Calculated properties

HSE06-D3(BJ)//r2SCAN+rVV10 with a CCSD(T) cluster correction predicts that the etch step (*Si)3SiBr + Cl(g) → Si-Cl-Si, with the radical bridging the two atoms whose bond has parted (Cl• breaking the Si-Si back bond) on Si(111), with one Br on each top Si atom (1.15 nm² cell) (remark: this method missed its lab check on barriers; a higher saddle may lie on the way; a lower path may exist; any barrier to the etchant's arrival is left out; semilocal DFT tends to lower or remove radicals' barriers; the saddle covers only a later part of the step; without the halogen atom's spin-orbit coupling) has a transition-state energy (relative to the separated reactants) of 0.92 eV. DD-PBE0 on HSE06 geometries gives a complex of a calcium dopant on a hafnium site and a tantalum dopant on a hafnium site in monoclinic HfO2 (space group P2_1/c) (charge 0, spin 1/2, about C1 symmetry, nucleus: Ca with 7 O at 2.25 to 2.37 Å, part of the defect, 2.35 Å from the atom with the most spin) (remark: this charge is never the stable one) a quadrupole coupling eQVzz/h of ⁴³Ca of -3.39 MHz and a net spin on the atom (in its Voronoi cell) of 0.015 electrons. DFT (PBEsol) gives the band of the Si-H stretch of SiH2 bonded to N and O (the lower in wavenumber of 2 such; one mode per cell) at the reacting site before the step O-SiH2(NHtBu)* + H2O → O-SiH2(OH)* + tBuNH2 (earlier: SiH2(NHtBu)2 binds at O-H and loses NHtBu as tBuNH2) on amorphous InGaZnO4 with 6.9 OH/nm² (simulation cell of 1.2 nm²) (remark: not checked against measurements; one small patch, and a learned potential made the glass) an infrared intensity (per cell, field normal to the surface) of 23 km/mol. DD-r2SCAN gives a fluorine interstitial in low quartz (SiO2) (total magnetization (μB): 0 for q = +1, 1 for q = 0, metastable minimum for q = +1) (remark: the same atoms are lower as another defect; one vibration describes it poorly; such values missed their lab check) an effective phonon energy (charge +1, along the +1/0 configuration coordinate) of 46 meV, a Huang Rhys factor (charge 0, from the geometry of charge +1) of 230, an effective phonon energy (charge 0, along the +1/0 configuration coordinate) of 26 meV and an emission width at 0 K (electron capture at charge +1) of 1.22 eV. optB88-vdW//rev-vdW-DF2 predicts that *CH3CH2I → *CH2CH2I + *H on Ir(111) predosed with fluorine to 11.6 atoms nm⁻² (A = 1.03 nm²) (remark: the same calculation in rev-vdW-DF2 missed its lab check on clean surfaces' barriers; any barrier to entering the layer is left out) has an energy of the transition state relative to the gas-phase reactant of -1.39 eV. RPBE predicts that Rh at the Σ9 (114)[1-10] symmetric tilt grain boundary in bcc Mo (one solute atom per 0.84 nm²) (remark: the same calculation in r2SCAN missed its lab check) has a segregation energy from a substitutional site in bulk Mo (negative if bound) (most stable site) of -1.19 eV. r2SCAN on PBEsol geometries predicts that disorder due to antisite defects in VSi2 (space group P6_222) (Bragg–Williams order parameter 0.50, with 1 for perfect order and 0 for complete disorder, initialized ferromagnetically) (remark: the lattice partly rebuilt itself on relaxing; a cell changed shape, which a film might not allow; this functional tends to overestimate metals' moments) has a mean size of an atom's magnetic moment of 0.02 μB and a largest size of an atom's magnetic moment of 0.86 μB. HSE06 hybrid DFT predicts that Au on Zr's site in monoclinic ZrO2 (space group P21/c) (net spin 1 μB at charge -2 and 0 μB at charge -3, in a metastable form at charge -2) (remark: it has rearranged away from the named sites; other motions may carry the capture; one vibration describes it poorly; such barriers missed their lab check, and real ones can be far lower) has a Marcus capture barrier (electron capture at charge -2) of 0.07 eV.